Simulation summary

cubic Al8SbAs7 (F-43m), Si(As), chemically ordered alloy, 4b site, 4 Al neighbors, mean bond length 2.48 Å by HSE06 hybrid DFT -> d_min(Si–Al), q = -1 2.42 Å, Si off-site displacement, q = -1 0.01 Å